First-principles data

cubic RuTi (#221), Au replacing Ti, element-rich limits at μ_i = μ_i(pure element) or where a vacancy formation energy reaches zero, other compounds neglected by PBEsol on r2SCAN geometries (remark: not checked against measurements; may not be converged with the cell's size) -> Au impurity formation energy in the Ru-rich limit, referenced to bulk Au 0.66 eV, Au impurity formation energy in the Ti-rich limit, referenced to bulk Au 2.17 eV
hexagonal Re (#194), Au on a lattice site by PBEsol on r2SCAN geometries (remark: not checked against measurements) -> E_sol(Au) vs. bulk Au 0.77 eV
cubic ZrN (#225), Fe replacing Zr by optB86b-vdW on r2SCAN geometries (remark: not checked against measurements) -> heat of solution of iron (references: bulk Fe and bulk Zr) 3.94 eV
NiSi2 (Fm-3m), interstitial Sn by PBEsol on r2SCAN geometries (remark: not checked against measurements; it pushes an atom of Si off its site) -> E_sol(Sn) vs. bulk Sn 5.06 eV
interstitial Mo impurity in hydrogenated silicon carbonitride dielectric (amorphous SiCN:H, [H] = 21 at.%), charge state +4, E_F at midgap, averaged over the lowest-energy site of each cell by PBEsol on r2SCAN geometries (remark: not checked against measurements; the glass is a bond-switching model; the guest binds to a flaw of the glass in some cells; the glass settled further in some cells) -> E_sol vs. bulk Mo 7.01 eV, solution energy referenced to the isolated Mo atom -0.11 eV
NiSi (Pnma), Hf on Si's site, rich limits set by the pure elements or spontaneous vacancies, ignoring other compounds by optB86b-vdW on r2SCAN geometries (remark: not checked against measurements) -> Hf impurity formation energy in the Ni-rich limit, referenced to bulk Hf -0.27 eV, Hf impurity formation energy in the Si-rich limit, referenced to bulk Hf 0.71 eV
hexagonal VSi2 (#180), O bound to the Si vacancy, O coordinated by 1 Si and 2 V, vacancy formation energy included, O from H2O releasing H2, removed Si referenced to elemental Si by r2SCAN+rVV10 on rescaled r2SCAN geometries (remark: not checked against measurements) -> E_sol (no ZPE) 2.88 eV, solution energy E_sol with r²SCAN ZPE 2.66 eV
amorphous Y2O3 with one added Ru atom, q = 0, average of the lowest-energy sites of the cells by r2SCAN (remark: not checked against measurements; a learned potential made the glass; the glass settled further in some cells) -> E_sol vs. bulk Ru 3.15 eV, solution energy referenced to the isolated Ru atom -3.13 eV
cubic PtAl2 (#225), Ga replacing Al by r2SCAN (remark: not checked against measurements) -> heat of solution of gallium (references: bulk Ga and bulk Al) 0.47 eV
cubic RuSi (#221), Al replacing Si, element-rich limits at μ_i = μ_i(pure element) or where a vacancy formation energy reaches zero, other compounds neglected by PBEsol on r2SCAN geometries (remark: not checked against measurements) -> Al impurity formation energy in the Ru-rich limit, referenced to bulk Al -1.39 eV, Al impurity formation energy in the Si-rich limit, referenced to bulk Al -0.47 eV
amorphous Ru80P20 with one added Nb atom, largest-void insertion with ionic relaxation, mean of the per-site values by r2SCAN (remark: not checked against measurements; a learned potential made the glass) -> E_sol vs. bulk Nb -0.37 eV
CoSi2 (Fm-3m), In on Si's site by RPBE on r2SCAN geometries (remark: not checked against measurements; may not be converged with the cell's size) -> heat of solution of indium (references: bulk In and bulk Si) 2.10 eV